First-principles data

crystal	symmetry	method	volume per atom [A^3/atom]
MgPd3	P6_3/mmc	GGA-PBEsol	15.0